Simulation summary

crystal	space group	case	method	result
SrIrNiP2	I-4m2	-	MACE-MPA-0 (machine-learned potential)	bulk modulus 71 GPa
Sr2Hf3S8	C2/m	at 2 GPa	HSE	calculated smallest direct gap 2.667 eV